Compound & Case & Functional & Remark & Adsorption energy, defined as E(adsorbate/surface) − E(surface) − E(free adsorbate) [eV] \\
\hline
CHF3 adsorbed on the α-cristobalite SiO2 (101) surface with 2.4 OSiMe3 nm⁻² and 2.4 OH nm⁻² & non-dissociative adsorption, θ = 0.61 nm⁻² & RPBE-D3//r2SCAN+rVV10 & not checked against measurements; one of several forms of this termination & -0.22 \\
NH3 on an aminated monoclinic HfO2(001) slab with 3.8 bridging NH2 and 3.8 bridging OH per nm² & non-dissociative adsorption, θ = 0.95 nm⁻² & rev-vdW-DF2//r2SCAN+rVV10 & not checked against measurements; the surface is metastable, as it has a lower form & -0.81 \\
SiH(NMe2)3 adsorbed on Si(111), with one CH3 on each top Si atom & non-dissociative adsorption, θ = 0.87 nm⁻² & HSE06-D3//r2SCAN+rVV10 & not checked against measurements & -0.53 \\
B2H6 adsorbed on amorphous Al2O3 with 7.2 F per nm² & coverage 0.90 per nm², intact & HSE06-D3//r2SCAN+rVV10 & not checked against measurements; one small patch, and a learned potential made the glass; the surface is metastable, as it has a lower form & -0.58 \\